r²SCAN+rVV10 gives HF/hydroxylated m-HfO2(001), θ(HF) = 1.9 nm⁻², bridging OH before adsorption 7.6 nm⁻² (surface unit cell of 1.05 nm²) a mean Bader charge before modification of surface Hf bonded to 1 F of the added atoms of 2.69 e, an avg. Bader partial charge, surface Hf carrying 1 added F, after modification of 2.77 e, a mean d(Hf–O) of intact back bonds, pre-modification, surface Hf receiving 1 added F of 2.093 Å and an average length of the unbroken Hf–O back bonds after surface modification, for surface Hf atoms with 1 added F attached of 2.148 Å.
r²SCAN+rVV10 gives HF-exposed β-Si3N4(0001) with 6.0 NH2/nm² and 6.0 NH/nm², after 4.0 HF/nm² had adsorbed (surface unit cell of 1.50 nm²) an initial mean Bader charge on lifted surface N with 1 bonds to added H of -1.57 e and a ⟨q_Bader⟩ after modification, lifted surface N bonded to 1 added H of -1.11 e.
r²SCAN+rVV10 predicts that initially clean anatase TiO2(101) after adsorption of 7.8 HF/nm² (surface unit cell of 1.16 nm²) (remark: a rebuilt layer, which a real surface needn't reach) has a mean Bader charge before modification of surface O bonded to 1 H of the added atoms of -1.04 e, an avg. Bader partial charge, surface O carrying 1 added H, after modification of -1.23 e, a mean d(O–Ti) of intact back bonds, pre-modification, surface O receiving 1 added H of 1.829 Å and an average length of the unbroken O–Ti back bonds after surface modification, for surface O atoms with 1 added H attached of 1.960 Å.
r²SCAN+rVV10 predicts that initially clean, siloxane-capped alpha-quartz SiO2(0001) after adsorption of 7.0 × 10¹⁴ HF molecules/cm² (surface unit cell of 1.44 nm²) (remark: a rebuilt layer, which a real surface needn't reach) has a mean Bader charge before modification of surface Si bonded to 1 F of the added atoms of 3.35 e, an avg. Bader partial charge, surface Si carrying 1 added F, after modification of 3.36 e, a mean d(Si–O) of intact back bonds, pre-modification, surface Si receiving 1 added F of 1.606 Å and an average length of the unbroken Si–O back bonds after surface modification, for surface Si atoms with 1 added F attached of 1.610 Å.